We ran r²SCAN+rVV10 on orthorhombic Ba$_{3}$GeS$_{5}$ (space group Pnma) (at 300 K) and found that its third- to second-order force ratio F$_{3}$/F$_{2}$ in percent at classical thermal displacements is 19, its four-phonon scattering as a percentage of all scattering of heat-carrying phonons is 9 and its percentage contribution of tunneling to thermal conductivity is 22.
When WMoTe4 (space group P-6m2) (at 300 K) is calculated with r²SCAN+rVV10, the third- to second-order force ratio F$_{3}$/F$_{2}$ in percent at classical thermal displacements is 14, the four-phonon scattering as a percentage of all scattering of heat-carrying phonons is 4 and the percentage contribution of tunneling to thermal conductivity is 0.00.
We ran r²SCAN+rVV10 on SnGe2As3 (space group C2/m) (at 300 K) and found that its third- to second-order force ratio F$_{3}$/F$_{2}$ in percent at classical thermal displacements is 15, its four-phonon scattering as a percentage of all scattering of heat-carrying phonons is 7 and its percentage contribution of tunneling to thermal conductivity is 0.00.
When rhombohedral CaTi(BO$_{3}$)$_{2}$ (space group R$\bar{3}$) (at 600 K) is calculated with DFT (r2SCAN), the third- to second-order force ratio F$_{3}$/F$_{2}$ in percent at classical thermal displacements is 19, the four-phonon scattering as a percentage of all scattering of heat-carrying phonons is 10 and the percentage contribution of tunneling to thermal conductivity is 14.
We ran DFT (r2SCAN) on trigonal In$_{2}$Ga$_{4}$O$_{9}$ (space group P$\bar{3}$c1) (at 600 K) and found that its third- to second-order force ratio F$_{3}$/F$_{2}$ in percent at classical thermal displacements is 19, its four-phonon scattering as a percentage of all scattering of heat-carrying phonons is 12 and its percentage contribution of tunneling to thermal conductivity is 25.
When monoclinic CrWO$_{3}$ (space group P2$_{1}$/c) (at 300 K) is calculated with r²SCAN+U, the third- to second-order force ratio F$_{3}$/F$_{2}$ in percent at classical thermal displacements is 16, the four-phonon scattering as a percentage of all scattering of heat-carrying phonons is 4 and the percentage contribution of tunneling to thermal conductivity is 2.
We ran DFT (r2SCAN) on CaZn2F6 (space group P-31m) (at 300 K) and found that its third- to second-order force ratio F$_{3}$/F$_{2}$ in percent at classical thermal displacements is 24, its four-phonon scattering as a percentage of all scattering of heat-carrying phonons is 9 and its percentage contribution of tunneling to thermal conductivity is 10.
When orthorhombic strontium orthosilicate (space group Fddd) (at 600 K) is calculated with DFT (r2SCAN), the third- to second-order force ratio F$_{3}$/F$_{2}$ in percent at classical thermal displacements is 21, the four-phonon scattering as a percentage of all scattering of heat-carrying phonons is 13 and the percentage contribution of tunneling to thermal conductivity is 18.
We ran r²SCAN+U on FeVF6 (space group R-3) (at 300 K) and found that its third- to second-order force ratio F$_{3}$/F$_{2}$ in percent at classical thermal displacements is 20, its four-phonon scattering as a percentage of all scattering of heat-carrying phonons is 9 and its percentage contribution of tunneling to thermal conductivity is 7.
We ran r²SCAN+U on rhombohedral Sr$_{6}$YCr(BO$_{3}$)$_{6}$ (space group R$\bar{3}$) (at 300 K) and found that its third- to second-order force ratio F$_{3}$/F$_{2}$ in percent at classical thermal displacements is 14, its four-phonon scattering as a percentage of all scattering of heat-carrying phonons is 8 and its percentage contribution of tunneling to thermal conductivity is 17.
When rhombohedral AuGaS$_{2}$ (space group R$\bar{3}$m) (at 600 K) is calculated with DFT (r2SCAN), the third- to second-order force ratio F$_{3}$/F$_{2}$ in percent at classical thermal displacements is 25, the four-phonon scattering as a percentage of all scattering of heat-carrying phonons is 24 and the percentage contribution of tunneling to thermal conductivity is 6.
We ran r²SCAN+rVV10 on PbSb2Te4 (space group R-3m) (at 300 K) and found that its third- to second-order force ratio F$_{3}$/F$_{2}$ in percent at classical thermal displacements is 23, its four-phonon scattering as a percentage of all scattering of heat-carrying phonons is 11 and its percentage contribution of tunneling to thermal conductivity is 18.